Computed values

CaNi2Sn [Pmma, no. 51] by r²SCAN → ρλ product along the least favorable axis 15.8 ×10⁻¹⁶ Ω m²
Ni4Au2Sn7 [C2/m, no. 12], tin-119 Mössbauer spectra by r²SCAN → average isomer shift relative to CaSnO3 or SnO2 1.89 mm/s
Mg3Zr4 [P6_3/m, no. 176] by r²SCAN → mean atomic volume 22.7 Å3/atom
Ca8RhZn2 [C2/m, no. 12] by r²SCAN → mean Bader basin volume V_Bader of Ca 19.3 Å^3, mean Bader basin volume V_Bader of Rh 63.5 Å^3, mean Bader basin volume V_Bader of Zn 58.3 Å^3
LiCa2InGe2 [Pnma, no. 62] by r²SCAN → elastic stiffness constant C11 86.4 GPa, elastic stiffness constant C12 24.1 GPa, elastic stiffness constant C13 20.9 GPa, elastic stiffness constant C22 113 GPa, elastic stiffness constant C23 23.4 GPa, elastic stiffness constant C33 103 GPa
Ca2AgAu3 [Cm] by r²SCAN → absorption cross section per particle volume (C_abs/V) for a small sphere immersed in water, 400 to 700 nm 27 μm²/μm³, absorption cross section per particle volume (C_abs/V) for a small sphere immersed in water, 700 to 1350 nm 9.6 μm²/μm³
La2Pt8B [Amm2] by r²SCAN → ρλ product along the least favorable axis 41.6 ×10⁻¹⁶ Ω m²
LiGa4I5 [I4] by r2SCAN+rVV10 → gallium 4s occupation number per atom 1.9, band center ε_4s − E_VBM of occupied Ga states -3.88 eV, gallium 4p occupation number per atom 1.1, iodine 5p occupation number per atom 5.2, band center ε_5p − E_VBM of occupied I states -2.65 eV
Tm3Ni6Al2 [Im-3m, no. 229] by r²SCAN → modulus of rigidity 62.6 GPa, modulus of elasticity 159 GPa, Poisson's ratio ν 0.27, ρ_calc 8.98 g/cc, bulk modulus 116 GPa, universal anisotropy index (5G_V/G_R + K_V/K_R − 6) 0.40
Ti6PtSe2 [P-62m, no. 189] by r²SCAN → real part ε_1 of the complex permittivity for 633 nm light -5.2, ε″(633 nm) 27
Pr3NS3 [Pnma, no. 62] by r²SCAN (remark: 4f levels left out) → band-gap shift per unit pressure -93.0 meV/GPa, calculated volume deformation potential of the band gap a_V 4.90 eV, calculated hydrostatic deformation potential of the lowest direct gap (dE/d ln V) 4.90 eV, bulk modulus 52.7 GPa
TbMn2 [Cmcm, no. 63] by r²SCAN → mean Bader basin volume V_Bader of Tb 19.0 Å^3, mean Bader basin volume V_Bader of Mn 20.0 Å^3